Calculated properties

- HgGa2O4 (Fd-3m): r2SCAN density 8.14 g/cm³, energy relative to competing phases 44 meV atom⁻¹, E$_{coh}$ 4.03 eV/atom
- triclinic As24 Ir1 N8 Sn15 Zn16 (P1, triclinic): r2SCAN density 5.96 g/cm³, energy relative to competing phases 123 meV atom⁻¹, E$_{coh}$ 3.03 eV/atom, density of states at the Fermi energy 0.07 per eV per atom